We ran rev-vdW-DF2//r²SCAN+rVV10 on the reaction 1/2 O2(g) → O(surface) on initially bare Ge(100), with buckled dimers (p(2×2)), after adsorbing 9.4 O per nm² (1.28 nm² cell) (remark: r2SCAN+rVV10 missed its lab check on metals; a rebuilt layer, which a real surface needn't reach) and found that its average ΔE of reaction over the coverage range from zero to the present coverage is -2.70 eV and its coverage-averaged reaction energy, 6.2 nm⁻² → this coverage is -2.78 eV.

We ran r²SCAN+rVV10 on the reaction NH3(g) → N(surface) + 3/2 H2(g) on clean Al(111) surface after uptake of 10.9 N atoms/nm² (periodic surface cell, 0.83 nm² in area) (remark: this method missed its lab check; a rebuilt layer, which a real surface needn't reach) and found that its average ΔE of reaction over the coverage range from zero to the present coverage is -1.05 eV.